* beta-Ga2O3 in C2/m, C on O's site: DFT-HSE06 metastable (4+/3+) charge transition level above the VBM 2.46 eV, metastable (4+/3+) charge transition level below the CBM 1.73 eV, metastable (3+/2+) charge transition level above the VBM 2.19 eV, metastable (3+/2+) charge transition level below the CBM 1.99 eV, metastable (2+/+) charge transition level above the VBM 2.64 eV, metastable (2+/+) charge transition level below the CBM 1.54 eV
* hafnium disulphide(0001) surface in R-3m, No. 166, top layer S, then Hf, from the bulk band edges: r²SCAN+rVV10 ionisation energy 6.59 eV
* Ga<sub>2</sub>Pd<sub>5</sub>Y(114) surface in I4/mmm, No. 139, top layer 2 Pd, then YPdGa<sub>2</sub>: DFT-r2SCAN vertical relaxation of surface palladium (negative towards the centre of the slab) -0.12 Å
* MnTe<sub>6</sub>V<sub>2</sub> in C2/m, No. 12: r²SCAN+rVV10 computed electronic band gap of a single layer 0.00 eV
* ordered Ga<sub>0.5</sub>Al<sub>0.5</sub>N in P3m1, No. 156, V<sub>N</sub> migration, ion charge: -3, path: the easiest: r²SCAN on a learned potential's paths migration barrier E<sub>m</sub> 2.86 eV
* monoclinic niobium ditelluride(20-1) surface in C2/m, No. 12, top layer Te, then Te and Te: r²SCAN+rVV10 work of cleavage 29.2 meV Å⁻², mean of the two principal surface stresses (tension positive) 0.5 N/m
* C<sub>4</sub>Ti<sub>2</sub>V<sub>3</sub>(101) surface in C2/m, No. 12, top layer V, then Ti<sub>2</sub>VC<sub>4</sub>: DFT-r2SCAN mean of the two principal surface stresses (tension positive) 3.6 N/m
* sodium lutetium sulfide in R-3m, No. 166, N-for-S substitution (N<sub>S</sub>), in the growth limit that most favours this defect: r²SCAN with HSE06 band edges E<sub>form</sub> (E<sub>F</sub> at midgap) 1.43 eV
* berndtite (tin(IV) sulfide) in P-3m1, No. 164, H interstitial (H<sub>i</sub>), in the growth limit that most favours this defect: r²SCAN+rVV10 with HSE06 band edges (remark: further charges may be stable) formation energy (charge +1, Fermi level at VBM) -0.46 eV, formation energy (charge -1, Fermi level at VBM) 4.18 eV
* In<sub>5</sub>S<sub>7</sub>(101) surface in C2/m, No. 12, top layer S, then S and S: DFT-r2SCAN surface formation energy 0.21 J/m2
* Ca<sub>2</sub>O<sub>6</sub>PtSn in P2<sub>1</sub>/c, No. 14, O vacancy (V<sub>O</sub>), atomic position 4e: 0.14, 0.2, 0.45: DFT-HSE06 (2+/+) charge transition level above the VBM 0.25 eV, (2+/+) charge transition level below the CBM 2.50 eV, (+/0) charge transition level above the VBM 1.14 eV, (+/0) charge transition level below the CBM 1.61 eV, (0/-) charge transition level above the VBM 2.52 eV, (0/-) charge transition level below the CBM 0.24 eV
* ordered BaSe<sub>0.5</sub>S<sub>0.5</sub> in R-3m, No. 166, La-for-Ba substitution (La<sub>Ba</sub>), in the growth limit that most favours this defect: r²SCAN+rVV10 with HSE06 band edges (remark: further charges may be stable) E<sub>form</sub> (E<sub>F</sub> at midgap) -0.98 eV